First-principles data

## Ge4S3Se5 [No. 5]
MACE-MPA-0 (machine-learned potential) results
formation energy per atom: -0.28 eV/atom

## GeSi2C2 [R3m]
LAK results
remark: doubtful: it includes the strain energy of another functional's geometry
formation energy per atom: 0.27 eV/atom

## Hf2ZrTaSi8 [No. 21]
RPBE results
remark: doubtful: it includes the strain energy of another functional's geometry
formation energy per atom: -0.48 eV/atom

## Sb2NbAsO10 [Amm2]
MACE-MPA-0 (machine-learned potential) results
formation energy per atom: -1.61 eV/atom

## WMoTe4 [No. 59]
rev-vdW-DF2 results
formation energy per atom: -0.16 eV/atom

## HfPtSi2 [No. 26]
optB88-vdW results
remark: doubtful: it includes the strain energy of another functional's geometry
formation energy per atom: -0.49 eV/atom

## Al2Pd3 [No. 139]
DFT (PBE) results
formation energy per atom: -0.83 eV/atom

## MgCd4ZnO6 [No. 8]
DFT (PBE) results
formation energy per atom: -1.28 eV/atom

## Ta4NbVN6 [No. 143]
MACE-MPA-0 (machine-learned potential) results
formation energy per atom: -0.97 eV/atom

## InGaSeS [No. 156]
PBE+D3(BJ) results
formation energy per atom: -0.57 eV/atom

## Y3GaSc6N10 [No. 6]
PET-MAD-S 1.6 (machine-learned potential) results
formation energy per atom: -1.88 eV/atom

## FeNi2 [No. 139]
DFT (PBE) results
formation energy per atom: -0.05 eV/atom